At the r²SCAN level, CsPd₃PbSe₂ (R-3m) shows a theoretical density of 6.60 g cm⁻³, an energy relative to the most stable decomposition products of 108 meV atom⁻¹, a cohesive energy per atom of 3.55 eV atom⁻¹ and a density of states at the Fermi energy of 0.30 per eV per atom.
At the r²SCAN level, A15 Nb₃Pt shows a theoretical density of 11.38 g cm⁻³, a cohesive energy per atom of 6.70 eV atom⁻¹ and a density of states at the Fermi energy of 1.36 per eV per atom. Measurements on it find a density of 11.5 g/cm³.
According to r²SCAN, NbP₃O₁₀ (P1) has a theoretical density of 2.68 g cm⁻³ and a cohesive energy per atom of 5.55 eV atom⁻¹.
At the r²SCAN level, ZrOsP (Pnma) shows a theoretical density of 11.25 g cm⁻³, an energy relative to the most stable decomposition products of 11 meV atom⁻¹, a cohesive energy per atom of 6.76 eV atom⁻¹ and a density of states at the Fermi energy of 0.53 per eV per atom.
According to r²SCAN, Mg₃Cu₂Sn₃ (Amm2) has a theoretical density of 5.58 g cm⁻³, a cohesive energy per atom of 2.95 eV atom⁻¹ and a density of states at the Fermi energy of 0.337 per eV per atom.
At the GGA-PBEsol level, HfTiNiRh₅ (P4/mmm) shows a theoretical density of 11.98 g cm⁻³ and a density of states at the Fermi energy of 0.79 per eV per atom.
According to GGA-PBEsol, CaMgAg₂ (Fm-3m) has a theoretical density of 5.53 g cm⁻³ and a density of states at the Fermi energy of 0.48 per eV per atom.
At the GGA-PBE level, Ca₆Tl₅F₂ (I4/mmm) shows a theoretical density of 6.34 g cm⁻³, an energy relative to the most stable decomposition products of 24 meV atom⁻¹, a cohesive energy per atom of 3.06 eV atom⁻¹ and a density of states at the Fermi energy of 0.46 per eV per atom.